## Si₃₂P₄O₇₄ model of phosphosilicate glass with one phosphorus atom per eight silicon atoms, reaction P-O + HCl → P-Cl + H-O of one molecule with one P-O bond, at one 1.58 Å bond picked for a low product, with the attacked P bonded to 4 O, and the leaving O to 1 P and 1 Si at an angle of 143° to the bond, in the product
r2SCAN+rVV10 results
remark: the glass is a bond-switching model
P–O distance (attacked atom to leaving atom): 3.55 Å
distance between the attacked P and the Cl of the molecule: 2.01 Å
distance between the Cl of the molecule and the transferred H: 4.07 Å
distance of the transferred hydrogen atom from the leaving oxygen atom: 0.98 Å

## ferroelectric LiNbO₃, Mg(Nb), each chemical potential set to the energy per atom of the pure element
r2SCAN with HSE06 band edges results
remark: not checked against measurements
E_form (E_F at midgap): 4.79 eV
ground-state defect charge for E_F − E_V = E_g/2: -3 e

## isolated slab with 7 metal-atom layers built from bulk ferroelectric Pca21 Hf₀.₅Zr₀.₅O₂ in the (100) orientation, polar c axis, layer-by-layer Hf/Zr ordering, no adsorbates
r2SCAN+rVV10 results
remark: not checked against measurements; the k-mesh can miss a band edge
electron affinity χ of the positively poled surface, referenced to the bulk conduction band minimum: 3.29 eV
χ (bulk CBM, P⁻ surface): 3.54 eV

## amorphous InGaZnO₄, O atom (bonded to 1 Ga and 2 Zn; 3.16 Å from the defect) at an O vacancy (charge 0; the missing O was bonded to 1 Ga and 3 Zn; nearest metals Ga at 1.5 Å, Zn at 1.5 Å, Zn at 2.6 Å, Zn at 2.7 Å and Ga at 3.6 Å)
r2SCAN meta-GGA results
remark: not checked against measurements; a learned potential made the glass; with the core hole its sign may differ
O 1s BE shift (initial state only) vs. mean O BE of the defect-free film: -0.06 eV
initial-state O 1s core-level shift (CLS) from the same atom's binding energy in the pristine structure: -0.20 eV

## clean Ru(0001) surface, reaction Hf(NMe2)4 → C8H23HfN4* + H* (by C-H scission; Hf(NMe2)4 = tetrakis(dimethylamido)hafnium) at a full inhibitor layer of 1,3-dimethylimidazol-2-ylidene (bound by IMe → C5H7N2* + ½ H2; 3.8 per nm²), cell footprint 1.57 nm²
r2SCAN+rVV10 results
QTAIM charge of the reacting Ru atom at the transition state: 0.01 e
QTAIM charge of the reacting C atom at the transition state: 0.45 e
QTAIM charge of the reacting H atom at the transition state: -0.17 e

## the gas-phase reaction Co(acac)2 + HF → CoF(acac) + Hacac, acac: acetylacetonato
transition-state theory on r2SCAN-D4//PBE0-D3(BJ) results
remark: not checked against measurements; the saddle lies below the separated products; the barrier from the reactants' complex may be much higher
log10(k_obs/s⁻¹) under pseudo-first-order conditions, 100 Pa co-reactant, 200 °C: 2.0
log10(k_obs/s⁻¹) under pseudo-first-order conditions, 100 Pa co-reactant, 300 °C: 3.2
log10(k_obs/s⁻¹) under pseudo-first-order conditions, 100 Pa co-reactant, 400 °C: 3.2

## exchange reaction GaF₃(g) + AlH₃(g) → GaHF₂(g) + AlH₂F(g)
PBE0-D3(BJ)//ωB97X-D3(BJ) results
remark: not checked against measurements
298 K enthalpy of the transition structure for elementary step 2 of 2 on the singlet PES relative to infinitely separated reactants: -178.5 kJ/mol

## clean GaN(101̄0), etch step (*Cl)2(*N)GaCl → the surface without it + GaCl3(g) (GaCl3 leaving; once the site has reacted with 3 Cl2), computational cell spanning 0.99 nm² in the surface plane
r2SCAN+rVV10 results
remark: it's only for a move to another site; the saddle may be that of another motion
gallium–nitrogen separation in the transition state for the bond that breaks: 2.20 Å
Cl-Ga distance at the transition state (a bond that the reaction breaks, shorter of two): 2.31 Å
Cl-Ga distance at the transition state (a bond that the reaction breaks, longer of two): 4.17 Å

## dipolar dissociation (DD) channel e⁻ + CF₃CF=CH₂ → F⁻ + [CH₂CFCF₂]⁺ + e⁻ (gas phase), parent molecule: 2,3,3,3-tetrafluoropropene
ωB97M-V//ωB97X-D3(BJ) results
remark: not checked against measurements
minimum energy thermochemically required for the reaction at 0 K: 9.68 eV

## baddeleyite-type HfO₂, Mg(Hf)–N(O) complex, charge state 0, 3-fold coordinated O site, C1 symmetry
RPBE at r2SCAN's lattice results
nitrogen–oxygen bond distance in the defect center: 1.390 Å

## rs-ZnO with 2.08% Ti and 2.08% charge-compensating vacancies on the cation sites, zero stress, one Zn₄₆TiO₄₈ special quasirandom structure (SQS)
HSE06 on r2SCAN+rVV10 geometries results
remark: not checked against measurements
valence band top measured from that of the wurtzite phase, using anion alignment: -0.10 eV
conduction-band offset relative to the wurtzite phase, aligned at the anions: 0.25 eV

## bare W(110), ordered monolayer of the phosphonic acid C11H25O4P (R-PO(OH)2 → RPO3H* + ½ H2, R = 11-hydroxyundecyl)
rev-vdW-DF2 results
remark: not checked against measurements; a small difference, which magnifies errors
reaction energy per additional molecule as coverage goes from 3.54 to 4.04 nm⁻² (negative if favourable): -3.7 eV
reaction energy per additional molecule as coverage goes from 4.04 to 4.72 nm⁻² (negative if favourable): -4.7 eV

## NiSi (nickel silicide) in Pnma, freestanding 1.84 nm thick membrane with (010) surface orientation, made, slab of 11 atomic layers, ordered F adlayer (3.5 atoms/nm²) on the top surface, 300 K, transport along [100], projected onto atomic spheres
r2SCAN meta-GGA results
proportion of the total ballistic conductance G_bal on the Ni and Si atoms of plane 6 from the top: 8.8 %
proportion of the total ballistic conductance G_bal on the Ni and Si atoms of plane 7 from the top: 8.8 %
proportion of the total ballistic conductance G_bal on the Ni and Si atoms of plane 8 from the top: 8.6 %
proportion of the total ballistic conductance G_bal on the Ni and Si atoms of plane 9 from the top: 8.5 %
proportion of the total ballistic conductance G_bal on the Ni and Si atoms of plane 10 from the top: 9.2 %
proportion of the total ballistic conductance G_bal on the Ni and Si atoms of plane 11 from the top: 12.2 %

## gas-phase reaction CrO2(NMe2)2 → CrO2(NMe2) + NMe2
CCSD(T)//PBE0-D3(BJ) results
remark: not checked against measurements
reaction enthalpy for bond cleavage at 298 K: 249.0 kJ/mol

## aqueous cleavage of the Sn-O bond of Sn(OH)3-OZn(OH)(H2O)2 (a cluster model of an oxide of In, Ga, Zn or Sn, such as IGZO or ITO) by H3PO4, 3 additional explicit water molecules, 1 M etchant, pathway in which the metal first binds the incoming group
PBE0-D3(BJ)/SMD//B3LYP-D4 results
remark: this method missed its lab check; the metal has fewer neighbors than in many solids, so may react far more easily than its film; the metal may hold too few waters; ωB97M-V's barriers on metals are below measured ones; forms with a further bridge, which can be much lower, were left out
largest free energy barrier at 25 °C measured from the reactants or any preceding on- or off-pathway minimum: 52.6 kJ/mol
log10 of the reaction rate per bond in 1/s from the Eyring equation at 25 °C with 1 M etchant: 3.6

## clean Si(001)-(2×1) with one Sn atom in the nearest equivalent top-layer site not bonded to the reaction site, reaction PH3(g) → PH2* + H* (dissociative adsorption) at the two atoms of one dimer (bare Si and bare Si), cell cross-section 2.36 nm² parallel to the surface
transition-state theory on rev-vdW-DF2//r2SCAN+rVV10 results
remark: r2SCAN+rVV10 missed its lab check on barriers
decadic logarithm of the rate per available site in 1/s, from the gas phase over the barrier, at 1 Torr and 400 °C: 4.8
decadic logarithm of the rate per available site in 1/s, from the gas phase over the barrier, at 1 Torr and 600 °C: 4.3
decadic logarithm of the rate per available site in 1/s, from the gas phase over the barrier, at 1 Torr and 800 °C: 4.0
decadic logarithm of the rate per available site in 1/s, from the gas phase over the barrier, at 1 Torr and 1000 °C: 3.8

## the gas-phase dissociative electron attachment e⁻ + AlS → Al + S⁻
ωB97M-V//ωB97X-D3(BJ) results
remark: not checked against measurements
minimum energy thermochemically required for the reaction at 0 K: 2.03 eV

## missing N atom near the interface of a SiO₂ film on GaN(11̄00), depth in GaN = 0.6 Å relative to interface 2, first-shell neighbours 3×Ga, 1×Si
TASK results
remark: one site in one model; a metastable level in HSE06; the defect moves or rebonds away from this site; the same calculation in HSE06 missed its lab check
Fermi level position above the GaN VBM where the stable charge state changes between +1 and 0: 2.52 eV
Fermi level position above the GaN VBM where the stable charge state changes between 0 and -1: 2.52 eV

## exchange reaction CrO₂Cl₂(g) + Zn(C₂H₅)₂(g) → CrO₂(C₂H₅)Cl(g) + Zn(C₂H₅)Cl(g)
transition-state theory with Eckart tunneling on PBE0-D3(BJ)//ωB97X-D3(BJ) results
remark: not checked against measurements
log10 k_HPL at 100 °C (k in cm³/molecule/s): -18.3
log10 k_HPL at 200 °C (k in cm³/molecule/s): -17.8
log10 k_HPL at 300 °C (k in cm³/molecule/s): -17.4
log10 k_HPL at 400 °C (k in cm³/molecule/s): -17.1

## (100)-oriented LiF surface, reaction Li* + F* + PMe3(g) → Li vacancy + LiF(PMe3)(g) at a top Li atom (originally bonded to 5 F), simulation cell with a 1.18 nm² cross-section parallel to the surface
ωB97M-V//r2SCAN+rVV10 results
remark: not checked against measurements
overall ΔE per removed atom: 3.40 eV

## gas-phase reaction Al(N(CH3)2)Cl2 → Al(N(CH3)2)Cl + Cl
RPBE//PBE0-D3(BJ) results
remark: not checked against measurements
reaction enthalpy at 298 K: 451.5 kJ/mol

## the reaction AlH(CH3)2Br* → AlH(CH3)Br* + CH3* on Al-terminated Al3Ta(110)
harmonic transition-state theory on RPBE//rev-vdW-DF2 results
remark: the barrier may be too low, as DFT didn't follow the whole path
log10(k_f/s⁻¹) at 200 °C: 2.5
log10(k_f/s⁻¹) at 300 °C: 4.0
log10(k_f/s⁻¹) at 400 °C: 5.1
log₁₀(k_−1/s⁻¹), reverse step, per site with θ = 1 for each reacting adsorbate, T = 300 °C: 1.7

## Pt2Si in I4/mmm, r2SCAN structure
HSE06 + Boltzmann transport with a constant mean free path results
remark: the same calculation in r2SCAN missed its lab check; the mean Hall coefficient's sign depends on the scattering that is assumed; so anisotropic that a polycrystal's value can lie far from the mean
ordinary R_H (B ∥ a, B → 0, 295 K): -0.306 ×10⁻¹⁰ m³/C
low-field ordinary Hall coeff. (295 K, B ∥ c, n-type negative): 0.871 ×10⁻¹⁰ m³/C
ordinary Hall effect (OHE) coefficient averaged over orientations at 295 K (weak field, negative for electrons): 0.086 ×10⁻¹⁰ m³/C

## Ta in Im3̄m, Re(Ta)
r2SCAN meta-GGA results
relaxation volume V_rel calculated with a supercell of 216 lattice sites: -4.4 Å³
separation between the defect atom and its nearest Ta neighbour: 2.79 Å
net atomic charge of the Re defect atom from Bader analysis: -1.56 e

## (Zn, Sn)-codoped w-AlN with Zn on 25% and Sn on 25% of cation sites, zero stress, one Al₂₄Zn₁₂Sn₁₂N₄₈ special quasirandom structure (SQS)
HSE06 hybrid DFT results
open-circuit longitudinal sound velocity along the c axis: 8.06 km s⁻¹

## monoclinic ZrO₂, Al(Zr)–F(O) complex, charge 0, on the O site with 3 Zr at 2.05 to 2.16 Å, atom: Zr with 6 O at 2.04 to 2.25 Å and 1 F at 2.20 Å, 2.2 Å from the defect
r2SCAN ΔSCF results
remark: such values missed their lab check, which had only other elements
Zr 3d XPS chemical shift relative to the defect-free host: 0.29 eV
initial-state term of ΔE_B(Zr 3d) (defective minus perfect crystal): 0.26 eV
core-hole screening component of the zirconium 3d XPS chemical shift vs. the defect-free crystal: 0.03 eV

## *MoO₂Br₂ → *MoO₂Br + *Br on Mo(110) predosed with hydrogen to 5.3 atoms nm⁻², 1.12 nm² of surface per periodic cell
r2SCAN+rVV10//rev-vdW-DF2 results
remark: the same calculation in rev-vdW-DF2 missed its lab check on clean surfaces' barriers; it may split as it lands
forward activation barrier from the adsorbed reactant: 0.47 eV

## non-crystalline Al₂O₃ with 7.2 surface OH groups per square nanometer, WF6 adsorbed, 10 Pa gas pressure, 1.11 nm² cell
transition-state theory on HSE06-D3(BJ)//r2SCAN+rVV10 results
remark: not checked against measurements; includes a surface proton's move; one patch of a glass that a learned potential made; the slab has a lower form
lg θ_eq for molecular adsorption at 250 °C, with no reactions considered: 0.0

## product complex for the gas-phase ligand-exchange reaction Ta(CH₃)₃Cl₂ + Al(CH₃)₃ → Ta(CH₃)₄Cl + Al(CH₃)₂Cl, multiplicity = 1
ωB97X-D3(BJ) results
entropy difference ΔS vs. free reactants (298 K, 1 bar): -194.7 J/(mol K)
internuclear distance R(Cl–Al) of the additional bond between the two reactant fragments: 2.27 Å
Mayer bond index of the additional Cl–Al bond joining the two reactants: 0.66
q_Hirshfeld (first reactant fragment): 0.11 e

## an O vacancy near the interface of GeO2 on Ge(001), 0.6 Å into the amorphous GeO2 from interface 1, total charge 0, reaction: Ge-Ge + HF → Ge-F + H-Ge
RPBE results
remark: one path at one site in one model; the bonds that change differ from those named; may include a change elsewhere in the stack; not checked against measurements
initial-state energy relative to the isolated neutral site and gas-phase HF: 0.10 eV
transition-state energy, E_TS, with the bare neutral site and HF in the gas phase as the energy zero: 0.83 eV

## Zn at the coincidence interface of Cu(111) with N-terminated WC-type TaN(0001), one solute atom per 0.66 nm², matched at 4:3 surface cells, rotated by 30°, TaN strained by -0.6% and -0.6%
DFT (PBEsol) results
remark: not checked against measurements; an idealized interface, with no sites tried inside the TaN
solute segregation energy to the lowest-energy site from a substitutional site in bulk Cu (negative if bound): -0.05 eV

## chain-C6 adsorbed on Ni-terminated δ-Ni2Si(100) (axes b < a < c), chain-C6: a chain of bare carbon atoms
RPBE//rev-vdW-DF2 results
remark: the same calculation in rev-vdW-DF2 missed its lab check
formation energy (reference species: CH₄(g), H₂(g)): 12.79 eV